{"compound": "second transition structure for Br2 oxidation of the Al-P bond in water, AlCl2(H2O)-PH2 cluster representing AlP", "system": "3 further explicit waters, etchant at 1 mol/L, multistep oxidation; at this point: Al-P breaks", "method": "B3LYP-D4/C-PCM", "r(Al–P_leaving) [angstrom]": 3.471, "absolute value of the imaginary frequency [1/cm]": 174}